DFT results

compound  space group  functional  heat of formation [eV atom⁻¹]
Zn3SSe2  Immm  PET-OMat-S (machine-learned potential)  -0.43